[SCAN] Sn3AuPtGe5 (P1) (remark: doubtful: it includes the strain energy of another functional's geometry): energy of mixing from PtAuSn8 and PtAuGe8 in the C222 structure = 10.94 meV/atom